{"compound": "ordered Hf0.5Ti0.5SeTe", "space_group": "P3m1, trigonal", "system": "+2% biaxial strain in (0001), no Poisson relaxation", "method": "rVV10", "density of states within about 0.2 eV of the Fermi energy [states/eV per atom]": 0.363, "E(ε) − E(0) [meV per atom]": 6.382, "mean biaxial stress (tension positive) [GPa]": 1.894}
{"compound": "KNaSbH", "space_group": "P3m1, trigonal", "method": "vdW-DF2", "formation enthalpy [eV atom⁻¹]": -0.35}
{"compound": "SbAs3O4F4", "space_group": "P1, triclinic", "method": "WC", "average electron effective mass [m0]": 1.09}
{"compound": "Hf2GeN4", "space_group": "I-42d, tetragonal", "system": "uniaxial strain ε = +1.2% along [001]", "method": "GGA-PBEsol", "remark": "without LO-TO splitting", "top zone-centre optical mode [1/cm]": 773}